1. C28H28CoN2O6 [#2]: r2SCAN+rVV10 nitrogen 2p occupation number per atom 2.9, nitrogen 2p band centre (filled states only, valence band top at zero) -6.09 eV, hydrogen 1s occupation number per atom 0.7, hydrogen 1s band centre (filled states only, valence band top at zero) -6.92 eV, cobalt 3d occupation number per atom 7.2, cobalt 3d band centre (filled states only, valence band top at zero) -2.03 eV
2. SrYNiTe3 [#12]: r2SCAN+rVV10 yttrium 4d occupation number per atom 2.0, nickel 3d occupation number per atom 8.9, occupied Ni 3d band centre relative to EF -1.77 eV, tellurium 5s occupation number per atom 1.8, occupied Te 5s band centre relative to EF -11.45 eV, tellurium 5p occupation number per atom 4.8
3. HfZrTiPd4As4 [#6]: r²SCAN hafnium 5d occupation number per atom 3.0, occupied Hf 5d band centre relative to EF -3.25 eV, zirconium 4d occupation number per atom 3.1, occupied Zr 4d band centre relative to EF -2.93 eV, titanium 3d occupation number per atom 2.9, occupied Ti 3d band centre relative to EF -2.20 eV
4. SrPdWO6 [#149]: r²SCAN palladium 4d occupation number per atom 7.8, palladium 4d band centre (filled states only, valence band top at zero) -3.61 eV, tungsten 5d occupation number per atom 3.0, tungsten 5d band centre (filled states only, valence band top at zero) -4.64 eV, oxygen 2p occupation number per atom 4.9, oxygen 2p band centre (filled states only, valence band top at zero) -2.83 eV
5. Au13Al2 [#2]: r²SCAN gold 5d occupation number per atom 9.7, occupied Au 5d band centre relative to EF -4.62 eV, aluminum 3p occupation number per atom 2.5, occupied Al 3p band centre relative to EF -4.73 eV
6. MoRhP [P-62m]: r²SCAN molybdenum 4d occupation number per atom 5.4, occupied Mo 4d band centre relative to EF -2.70 eV, rhodium 4d occupation number per atom 8.1, occupied Rh 4d band centre relative to EF -3.80 eV, phosphorus 3p occupation number per atom 3.4, occupied P 3p band centre relative to EF -5.63 eV
7. YSc4In15 [#123]: r²SCAN yttrium 4d occupation number per atom 2.4, occupied Y 4d band centre relative to EF -2.28 eV, scandium 3d occupation number per atom 2.0, occupied Sc 3d band centre relative to EF -1.75 eV, indium 5s occupation number per atom 1.1, occupied In 5s band centre relative to EF -5.66 eV
8. Ca3PI3 [#214]: r2SCAN+rVV10 phosphorus 3p occupation number per atom 5.0, phosphorus 3p band centre (filled states only, valence band top at zero) -0.40 eV, iodine 5p occupation number per atom 5.7, iodine 5p band centre (filled states only, valence band top at zero) -2.50 eV